Simulation summary

* V₄C₃ (space group C2/m): HSE06 (remark: doubtful: it includes the strain energy of another functional's geometry) energy relative to the Cmmm phase 35.39 meV/atom
* tantalum(V) oxide (space group Pbam): LDA energy relative to the Cmmm phase 133.2 meV/atom
* tetragonal TiIr: LDA (remark: doubtful: it includes the strain energy of another functional's geometry) energy relative to the Cmmm phase 19.02 meV/atom
* NbW (space group Pm3̄m): PET-OMat-S (machine-learned potential) energy relative to the Cmmm phase 12.13 meV/atom